Calculated properties

Q: What does r²SCAN+rVV10 give for amorphous Ta44Hf32Y24 oxide (remark: a learned potential made the glass)?
A: The density is 7.949 g/cm³, the Young's modulus is 114 GPa, the mean coordination of the cations is 6.21, the mean bond length is 2.108 Å and the formation energy is -3.45 eV/atom.